CsGaH₂ in Pnma by DFT-r2SCAN => formation enthalpy -0.33 eV atom⁻¹
Sr₂Au₃ZnSb₄ in P-4m2 by r2SCAN+rVV10 => imaginary part of the interband dielectric function at 0.5 eV 30, imaginary part of the interband dielectric function at 0.75 eV 19, imaginary part of the interband dielectric function at 1 eV 12, imaginary part of the interband dielectric function at 1.25 eV 8.7, imaginary part of the interband dielectric function at 1.5 eV 12, imaginary part of the interband dielectric function at 2 eV 18
Ce₂VO₂Se₂ in C2/m by DFT-r2SCAN => average atomic basin volume of cerium from Bader analysis 19.4 Å³, average atomic basin volume of vanadium from Bader analysis 11.3 Å³, average atomic basin volume of oxygen from Bader analysis 12.5 Å³, average atomic basin volume of selenium from Bader analysis 30.7 Å³
Hf₂Zr₃Sb₃ in P6₃/mcm by DFT-r2SCAN => 5p orbital population per Sb atom (occupied states) 3.5, occupied Sb 5p band center relative to the Fermi level -4.11 eV